Crystal & Space group & Case & Functional & Remark & Principal ⁵³Cr hyperfine value (smallest in size) [MHz] & Principal ⁵³Cr hyperfine value (middle in size) [MHz] & Principal ⁵³Cr hyperfine value (largest in size) [MHz] & Core-polarization part of the isotropic ⁵³Cr hyperfine coupling [MHz] \\
\hline
Si2N2O & Cmc21 & Cr on Si's site, charge -2, spin 2, about C1 symmetry, nucleus: Cr with 1 O at 1.90 Å and 3 N at 1.97 to 2.10 Å, part of the defect and with the most spin & HSE & transition-metal guests' couplings missed their lab check; the orbital term is left out, and may be large & 14.6 & 24.7 & 34.1 & 49.5 \\